Crystal  Space group  Case  Functional  Remark  Result
palladium dioxide  Fd-3m  -  DFT-r2SCAN  -  K0 89 GPa
BeLiN  R3m  -  DFT-HSE06  -  calculated E_gap 3.91 eV
ZrTeSe2  P21/m  -  r2SCAN+rVV10  -  calculated density 5.16 g/cm³; energy relative to competing phases 102 meV per atom; E_coh per atom 4.55 eV atom⁻¹
W2Gd3P3N12  Ia-3d  -  DFT-r2SCAN  -  calculated E_gap 0.58 eV
MnReTa2  Fm-3m  -  Meep, on r2SCAN+rVV10  -  extinction ratio of the wire grid at 365 nm 41.9 dB; transmittance of the wire-grid polariser at a wavelength of 365 nm 64 %
CdZn5Se3S3  Pmm2  wavelength: 405, thickness: 500, diameter: 20, bias: 1.2, gap: HSE06, bands: semilocal  a photodiode's simulation (drift-diffusion, with HSE06's gap and AMSET on r2SCAN's bands)  -  QE at 405 nm 95 %; saturation current density J_sat 7052.8 A/cm²
TaVN2  P-6m2  gap: HSE06, wavelength: 365, period: 100, width: 30, height: 150  an index that was given by hand  with an index that was given by hand  extinction ratio of the wire grid at 365 nm 38.3 dB; transmittance of the wire-grid polariser at a wavelength of 365 nm 63 %; film refractive index at 365 nm 3.27; 365 nm k value of the film 2.52
Al2Si2O7 (11-1)  C2/c  -  DFT-r2SCAN  -  ionization potential (IP) 8.33 eV
NbKS2 (10-1)  P21/m  -  DFT-r2SCAN  -  surface energy σ 0.23 J m-2
VIrGe  F-43m  -  Meep, on r2SCAN with the gap of HSE06  -  extinction ratio of the wire grid at 365 nm 27.7 dB; transmittance of the wire-grid polariser at a wavelength of 365 nm 65 %
monoclinic copper niobate  -  -  r2SCAN+U  -  site magnetic moment (max.) 0.74 Bohr magnetons; saturation magnetization 0.00 T; energy gain of the FM state over the most stable alternative spin configuration -2 meV per magnetic atom
Ca3Mg6Ge2Si3  P63/m  -  DFT-r2SCAN  -  average volume per atom 21.8 A^3/atom